Q: What does PBEsol (partly with r2SCAN force constants) + T-matrix and Boltzmann transport give for an As substitutional on Zn (As_Zn) in cubic ZnTe (defect charge +1, conc. 1E20 cm-3, temp. 300 K, relaxation-time approx., w/o free-carrier scattering) (remark: the same calculation in r2SCAN missed its lab check on dopants that give free carriers; the defect's scattering is probably a little low; from a small supercell, whose images affect the defect strongly)?
A: The frequency below which phonons contribute 50% of κL is 0.90 THz and the phonon MFP Λ at κ_cum/κL = 50% is 110 nm.

Q: What does hybrid DFT (HSE06) give for a Re substitutional on Al (Re_Al) in α-Al2O3 (R-3c) (charge -1, spin 1/2, about C1 symmetry, nucleus: O with 3 Al at 1.81 to 2.01 Å and 1 Re at 2.08 Å, 2.08 Å from the atom with the most spin)?
A: The integrated p spin density inside the atomic PAW sphere is 0.019 electrons.

Task: estimate the optB86b-vdW result for bilayer WSi2N4 with parallel layers, slid halfway from AbBcBbA BcCaCcB toward AbBcBbA CaAbAaC stacking (P = 1 GPa along the layer normal, ABC notation starting at the bottom, uppercase for anion sites) (remark: not checked against measurements).
Answer: energy (enthalpy) relative to AbBcBbA BcCaCcB stacking 15.49 meV per unit cell and interlayer gap Δz between the interfacial atomic planes 2.975 Å

Q: What does RPBE on r2SCAN geometries give for Ga diffusion via vacancies in hexagonal Si3 Ti5 (P6_3/mcm) (substitutional on the Ti site, paired with V_Ti) (remark: not checked against measurements; an upper bound; activation energies built on it missed their lab check)?
A: The migration barrier Em (∥ [001]) is 2.25 eV, the upper-bound activation energy for migration in three dimensions is 2.64 eV and the peak energy of the highest impurity–vacancy exchange step, measured from the most strongly bound impurity–vacancy pair is 0.71 eV.

Q: What does DFT (r2SCAN) give for an O atom (bonded to 1 In, 1 Ga and 1 Zn; 2.79 Å from the defect) at an O vacancy with one H 2.1 Å away (charge -1; as H on metal; the missing O was bonded to 2 Ga and 1 Zn; the metals nearest to the vacant site are Ga at 1.4 Å, Ga at 1.4 Å, Zn at 2.1 Å, In at 3.1 Å and Zn at 3.1 Å) in In-Ga-Zn oxide (amorphous, 1:1:2 metal atomic ratio) (remark: not checked against measurements; a learned potential made the glass; metals trap two of the electrons, and in HSE06 such forms are almost never as stable as charge +1; without the cell's charged background, about 0.2 eV higher per unit of positive charge; with the core hole its sign may differ)?
A: The initial-state O 1s core-level binding energy shift relative to the O average in the defect-free film is -0.39 eV and the initial-state O 1s core-level binding energy shift relative to the same atom in the defect-free structure is -0.04 eV.

Task: estimate the B3LYP-D4/C-PCM with no outer waters result for [Pd(C2H7NO)2]²⁺ in aqueous solution (square planar, singlet, ligand bound by 2 alcohol OH and 2 amine N, protonated at coordinated alcohol O ×2; ligand, in any protonation state: ethanolamine).
Answer: r(Pd–N_amine) 2.026 Å and r(Pd–OH), ligand alcohol 2.090 Å

Q: What does DFT (r2SCAN) give for an O atom (bonded to 3 In; 2.70 Å from the defect) at an O vacancy holding one H (charge -1; as H on metal; the missing O was bonded to 4 In; nearest metals In at 1.7 Å, In at 2.3 Å, In at 2.4 Å, In at 2.7 Å and In at 3.2 Å) in amorphous oxide of In and Ga in the atomic ratio 3:1 (remark: not checked against measurements; a learned potential made the glass; it may ionize in a larger cell; metals trap two of the electrons, and in HSE06 such forms are almost never as stable as charge +1; without the cell's charged background, about 0.2 eV higher per unit of positive charge; with the core hole its sign may differ)?
A: The initial-state O 1s core-level binding energy shift relative to the O average in the defect-free film is -0.34 eV and the initial-state O 1s core-level binding energy shift relative to the same atom in the defect-free structure is 0.11 eV.

Task: estimate the r2SCAN+rVV10 result for the reaction B(C2H5)3(g) + NH2* → NH(B(C2H5)2)* + C2H6(g) (exchange with a surface group; the two bonds swap partners) at a surface Al atom on otherwise adsorbate-free AlN(10-10) (one N neighbour carrying H, 1.23 nm² slab cell) (remark: not checked against measurements).
Answer: pre-reaction adsorption energy (negative = energetically favorable) -1.85 eV, net energy change from isolated reactants to isolated products -1.82 eV, energy of the adsorbed products relative to the separated reactants, prior to desorption -2.33 eV and energy cost of releasing the product molecule from the surface into the gas phase 0.51 eV

Task: estimate the binary-encounter-Bethe (BEB) theory on G0W0 levels//ωB97X-D3(BJ) result for gaseous AlMe(acac) (name: (acetylacetonato)(methyl)aluminium) (remark: not checked against measurements).
Answer: incident electron energy at maximum ionization cross section 74 eV

Task: estimate the DFT (r2SCAN) result for a complex of a Mg substitutional on Hf and a S substitutional on O (Mg_Hf–S_O) in baddeleyite-type HfO2 (charge +4, at a 3-fold site of O, C1 symmetry, local vibrational mode: the 2nd highest of 2).
Answer: kinetic energy distribution (KED) fraction for the more strongly contributing of 2 O atoms located 1.52 Å from the defect S 0.40, kinetic energy distribution (KED) fraction for the more weakly contributing of 2 O atoms located 1.52 Å from the defect S 0.32 and KE(defect S)/KE(mode) 0.25

Q: What does RPBE//rev-vdW-DF2 give for the reaction Ru(CO)3* → Ru(CO)2* + CO* on Al/Ru-terminated RuAl(110)?
A: The activation barrier relative to the adsorbed reactant is 0.07 eV.

Q: What does G0W0@ωB97X-D3(BJ)//ωB97X-D3(BJ) give for gaseous Zr(SiH3)4 (name: tetrakis(silyl)zirconium) (remark: not checked against measurements)?
A: The binding energy of occupied level 1 counted down from the HOMO, degenerate levels counted once is 9.2 eV, the binding energy of occupied level 2 counted down from the HOMO, degenerate levels counted once is 10.3 eV, the binding energy of occupied level 3 counted down from the HOMO, degenerate levels counted once is 12.5 eV, the binding energy of occupied level 4 counted down from the HOMO, degenerate levels counted once is 17.5 eV and the binding energy of occupied level 5 counted down from the HOMO, degenerate levels counted once is 37.4 eV.

Q: What does rev-vdW-DF2 give for decomposition of adsorbed HCOOH to adsorbed HCO and adsorbed OH on Ir(211) with 12.8 preadsorbed F atoms per nm² (lateral cell area: 1.09 nm²) (remark: not checked against measurements; the layer rearranges into a higher form than its reference, and a lower one may exist)?
A: The reaction energy for separately adsorbed reactants and products is 0.99 eV.

Q: What does DFT (r2SCAN) give for an O atom (bonded to 1 Ga and 2 Zn; 2.69 Å from the defect) at an O vacancy with one H 4.0 Å away (charge -1; as H on metal; the missing O was bonded to 2 Ga and 2 Zn; the metals nearest to the vacant site are Ga at 1.3 Å, Zn at 1.8 Å, Zn at 2.1 Å, Zn at 3.2 Å and Zn at 3.4 Å) in amorphous oxide of Ga and Zn in the atomic ratio 1:1 (remark: not checked against measurements; a learned potential made the glass; metals trap two of the electrons; without the cell's charged background, about 0.2 eV higher per unit of positive charge; with the core hole its sign may differ)?
A: The initial-state O 1s core-level binding energy shift relative to the O average in the defect-free film is -0.67 eV and the initial-state O 1s core-level binding energy shift relative to the same atom in the defect-free structure is -0.38 eV.

Q: What does LAK on r2SCAN geometries give for an O atom (bonded to 2 Ga and 1 Zn; 3.06 Å from the defect) at interstitial H (charge -1; as H on metal; nearest metals Zn at 1.7 Å, Ga at 1.7 Å, Ga at 2.8 Å, Ga at 3.0 Å and Ga at 3.4 Å) in amorphous oxide of Ga and Zn in the atomic ratio 2:1 (remark: such values missed their lab check; a learned potential made the glass; usually not the lowest form at this charge)?
A: The C_Q(¹⁷O) is 4.35 MHz.

Task: estimate the hybrid DFT (HSE06) result for interstitial hydrogen near the interface of an Al2O3 layer on As-terminated GaAs(001) (4.4 Å into the amorphous Al2O3 from interface 1, the upper As-terminated (001) face of GaAs against Al2O3, bonded to 1 O at charge +1, bonded to 1 Al at charge -1, Fermi level at the VBM of GaAs, against H2 molecules) (remark: one site in one model; not checked against measurements).
Answer: formation energy of the +1 charge state 0.27 eV

Q: What does ωB97X-D3(BJ) give for the reactant complex of the gas-phase protolysis Hf(N(CH3)2)3Cp + CH3OH → Hf(N(CH3)2)2(CH3O)Cp + HN(CH3)2 (singlet state)?
A: The Hf-N bond length (bond that breaks during the reaction) is 2.11 Å, the Hf-N MBO (bond broken on reaction) is 0.83, the H-O bond length (bond that breaks during the reaction) is 0.98 Å, the H-O MBO (bond broken on reaction) is 0.90, the d(Hf–O) for the bond formed by the reaction is 3.75 Å and the Hf-O MBO (bond formed on reaction) is 0.06.

Task: estimate the r2SCAN+rVV10//rev-vdW-DF2 result for SiH2CH3 adsorbed on Si-terminated TaSi2(10-12) precovered with 7.9 CH3 per nm² (1.53 nm² cell) (remark: the same calculation in rev-vdW-DF2 missed its lab check on clean surfaces; the surface itself rearranges; the layer rearranges into a higher form than its reference, and a lower one may exist; an adsorbed state may be short-lived; the layer has a lower arrangement that the search missed).
Answer: formation energy referenced to gas-phase CH4, SiH4 and H2 0.38 eV and adsorption energy penalty vs. the clean surface (positive = weaker binding) 1.28 eV

Q: What does hybrid DFT (HSE06) give for a complex of Au at a substitutional site and Ge at a substitutional site (Au_Si–Ge_Si) in diamond cubic Si (charge 0, spin 3/2, about C3v symmetry, nucleus: Au with 3 Si at 2.42 Å and 1 Ge at 2.52 Å, part of the defect and with the most spin) (remark: the ground state is unsure)?
A: The ∫(ρ↑ − ρ↓) dV over the atom's Voronoi cell is 0.530 electrons, the s contribution to the site's PAW-sphere spin magnetisation is -0.011 electrons, the integrated p spin density inside the atomic PAW sphere is 0.246 electrons and the d contribution to the site's PAW-sphere spin magnetisation is 0.111 electrons.

Q: What does PBEsol on r2SCAN geometries give for interstitial Cr in MoN (Pnma) (remark: not checked against measurements; the perfect host can distort, which makes this less sure)?
A: The Cr defect formation energy (reference: elemental bulk Cr) is 4.03 eV.

Q: What does optB88-vdW//rev-vdW-DF2 give for H2O* → OH* + H* on Ru(10-15) precovered with 1.2 dmbd nm⁻² (1.69 nm² cell, dmbd: 2,3-dimethylbutadiene) (remark: the same calculation in rev-vdW-DF2 missed its lab check on clean surfaces' barriers; any barrier to entering the layer is left out)?
A: The transition-state level on the energy profile, with the gas-phase reactant as zero is -0.29 eV.

Task: estimate the hybrid DFT (HSE06) result for a Ge atom (bonded to 2 Ge at 2.46 Å and 1 Si at 2.46 Å; 2.0 Å from the defect's centre; 6.5 Å into the Si0.5Ge0.5 from the interface) at a Ge vacancy (charge -1; spin moment 1 μB; 7.8 Å into the Si0.5Ge0.5 from the interface) in a stack of Si0.5Ge0.5 biaxially strained to match the underlying Si(001) substrate (remark: one small model of the interface).
Answer: ground-state IAO charge of Ge -0.14 e

Task: estimate the r2SCAN on r2SCAN+rVV10 geometries result for a surface O atom (bonded to 2 La, and to W of the adsorbate; 0.2 Å above the adsorbate-free surface's top heavy atom) beside the adsorbed product of the step O-H* + WF6 → O-WF5* + HF on hydroxylated h-La2O3(0001) with 10.0 OH nm⁻² (adsorbed at an areal density of 0.83/nm²) (remark: one of several forms of this termination; the surface is metastable, as it has a lower form; the product may have lower forms).
Answer: atoms-in-molecules (AIM) charge on O in the ground state -1.07 e

Q: What does a mean-field microkinetic model on RPBE//rev-vdW-DF2 (worse than guessing on published processes) give for thermal ALD of Rh on the Rh(211) surface from alternating pulses of [RhCl(PF3)2]2 and Si2H6 (doses: 10 Pa for 2 s then 100 Pa for 10 s, with 5 s purges) (remark: this model missed its lab check; every site acts as a step edge in the model; some by-products' volatility is assumed; saturation is unsure, as dense layers rebuild the surface; unlimited, CVD-like growth from an endless supply of gas, with solid Rh2Si favoured; growth counts as unlimited only by its amount, and may be saturated)?
A: The net Rh GPC at 200 °C is 50 atoms/nm².